Simulation summary

compound, symmetry, system, functional, result
orthorhombic ZnAlNO, Pca2_1, "(100) surface plane, 8.2 Å thick layer", r2SCAN+D3(BJ)-ATM, surface energy per unit area 1.87 J/m²
In2AsSb, Pm, "neutral Sb-on-In antisite (site 3 of 6), 24-atom cell, from the pure elements", PBEsol, energy of formation 1.46 eV
hexagonal Hf6RhSn2, P-62m, "Nb_Hf (13-fold site), substituted fraction x = 1/18", BLYP, density of states within about 0.4 eV of the Fermi energy 0.840 states/eV per atom
HfNi3Zn2, P-3m1, "(10-10) surface, 10.8 Å film", BLYP, work function Φ 3.12 eV
monoclinic HfNb11, C2/m, "Va_Nb⁰ (site 3 of 5), cell size N_atoms = 36", r2SCAN, average outward displacement of the defect's nearest neighbors -0.159 angstrom; largest displacement of a host atom 0.199 angstrom
tetragonal Ba2MgF6, I4/mmm, -, PBEsol, Hill-averaged shear modulus G_H 34.15 GPa; isotropic Young's modulus in the Voigt–Reuss–Hill (VRH) scheme 87.18 GPa; C11 131.2 GPa; C12 33.29 GPa; C13 44.37 GPa
tetragonal Ta3MnRu2, P4/mmm, -, r2SCAN, calculated E_gap 0.00 eV
triclinic RbCaVI5Cl, P1, -, PBEsol, largest atomic spin magnetic moment 1.936 Bohr magnetons; enthalpy of mixing ΔH_mix from the P312 end members RbCaVCl6 and RbCaVI6 -4.457 meV/atom